First-principles data

crystal; symmetry; system; theory; result
ordered Cs₀.₄Li₀.₆Br(010) surface; C2/m, No. 12; 6.5 Å thick; HSE06; electron affinity (EA) 1.42 eV
ordered PtS₀.₂Se₁.₈; P3m1, No. 156; -; r²SCAN+D3(BJ); "cell length a 3.710 Å; cell parameter along the c axis 26.14 Å"